Calculations on C migration by the interstitial mechanism in MoN (Pnma) (at rest C takes a site of N and pushes that atom out, at the highest saddle for diffusion in three dimensions, C next to 2 N and 3 Mo) with r²SCAN yield an energy ħω of the lower of the two C modes transverse to the diffusion path (frozen lattice) of 51 meV and a higher vibrational energy ħω of C perpendicular to the migration path (host atoms fixed) of 137 meV.
With r²SCAN, we obtain for C trapped at a vacancy of Si in Ti5Si3 (P63/mcm) (C next to 6 Ti) a C vibrational energy ħω (lowest of three modes, frozen host lattice) of 60 meV, a C vibrational energy ħω (middle of three modes, frozen host lattice) of 64 meV and an energy of the highest of the three local vibrational modes of C in a frozen host lattice of 67 meV.